[r²SCAN+U] NaLa2WO6 (P21/c): formation energy = -3.04 eV/atom
[r²SCAN+rVV10] monoclinic potassium lanthanum yttrium sulfide K3La2YS6 (C2/m, no. 12): formation energy = -2.20 eV/atom